Calculated properties

optB88-vdW//rev-vdW-DF2 predicts that the elementary step RhF₃* + * → RhF₂* + F* on Rh(111) (remark: this method puts whole depositions too far uphill) has a ΔE_rxn (species adsorbed separately) of -0.08 eV.
ωB97M-V/C-PCM//B3LYP-D4 predicts that the aqueous-phase scission of the Si–Si bond in SiH₃-SiH₃ (a molecular model of silicon) by HF (associative pathway, 3 additional explicit waters, etchant concentration 1 mol/L) (remark: this method missed its lab check; in ωB97M-V/SMD it lies below a neighboring minimum, so is no barrier from that side) has a ΔG(separated reactants → TS1) for Si-F formation with 2 H transfers at 25 °C of 94.8 kJ mol⁻¹.